DFT results

With mTASK, we obtain for TaIrSn (F-43m) a hole effective mass (harmonic mean over directions) of 0.637 m_0.
Calculations on GaPSiSe (P3m1) with MGGAC yield a hole effective mass (harmonic mean over directions) of 0.424 m_0.
Calculations on Ba6MgZnSe8 (R32) with PBEsol yield a hole effective mass (harmonic mean over directions) of 0.531 m_0, a polycrystalline shear modulus in the Voigt-Reuss-Hill approximation of 20.71 GPa, a VRH-averaged elastic modulus E of 52.69 GPa, an elastic stiffness c11 of 74.32 GPa and an elastic stiffness c12 of 25.54 GPa.
Calculations on Rb2Sb2STe3 (P1) with r2SCAN (remark: doubtful) yield a hole effective mass (harmonic mean over directions) of 1.842 m_0.
With GLLB-SC, we obtain for Pb2CdS2Se (P-3m1) a hole effective mass (harmonic mean over directions) of 0.525 m_0.
With WC, we obtain for Rb3OI (Pm-3m) a hole effective mass (harmonic mean over directions) of 0.986 m_0.
With r2SCAN, we obtain for Mg5OSe4 (Immm) a hole effective mass (harmonic mean over directions) of 0.504 m_0.
With TASK, we obtain for Au2CdI4 (P-42m) a hole effective mass (harmonic mean over directions) of 0.593 m_0.